Simulation summary

Within r²SCAN, TaRuAs (space group F-43m) (remark: doubtful) is found to have an effective mass of electrons of 0.31 m0.
Within PBEsol, Na2GeN2 (space group I4/mmm, tetragonal) (remark: doubtful) is found to have a static dielectric constant of 8.5.
Within r²SCAN, Mg2Se3O (space group P21) (on the lattice of Mg2S3O) is found to have a lowest zone-center optical phonon frequency (negative if imaginary) of 58.99 cm⁻¹, a mean electronic dielectric constant ε∞ of 7.753 and a polarization-averaged long-wavelength refractive index of 2.784.
HfCoNiSi3 (space group R3m) (at 2 GPa) was studied in r²SCAN, where its lowest zone-center optical phonon frequency (negative if imaginary) equals 116.0 cm⁻¹.
Within PBEsol, BaTeF6 (space group C2/m, monoclinic) is found to have a mass density of 3.152 g/cm3, an average nearest-neighbor distance of 2.142 Å, a length of lattice vector a of 11.35 Å, a b-axis length of 6.572 Å, a cell length c of 6.556 Å and a conventional-cell β of 125.3 degrees.
Within PBEsol, Ba3GeO5 (space group P-43m) is found to have a G_Hill of 24.26 GPa, a Young's modulus E in the Hill approximation of 65.94 GPa, a stiffness matrix element C11 of 101.2 GPa, a stiffness matrix element C12 of 66.22 GPa and a stiffness matrix element C44 of 30.23 GPa.
Within SevenNet-l3i5 (machine-learned potential), CdSiTeO6 (space group P312, trigonal) is found to have a bulk modulus of 119 GPa.
Sc2GaP (space group Cmcm, orthorhombic) was studied in HSE06, where its volume equals 19.5 Å3/atom.
SnGe (space group P-6m2) (-3% uniaxial strain along [0001]) was studied in optPBE-vdW, where its calculated E_gap equals 0.00 eV.
TeOF2 (space group Pca21, orthorhombic) was studied in DD-r2SCANH+SOC, where its calculated smallest direct gap equals 5.482 eV.
SrPdPt2O6 (space group Cmmm, orthorhombic) was studied in optB88-vdW, where its heat of formation equals -1.29 eV atom⁻¹.
La3Y3InGa2Ge3 (space group C2, monoclinic) was studied in r²SCAN, where its heat of formation equals -0.83 eV atom⁻¹.